According to r²SCAN, cubic CsRb2CrH6 [No. 225] has a largest magnetic moment from the spin density integrated over an atomic sphere of 2.13 Bohr magnetons.